Computed values

MS-PBEl run on Ta2NbCN2 [P3m1], phosphorus on the nitrogen site (next to 6 Ta), 1 out of 8 finished: substitution energy = 2.43 eV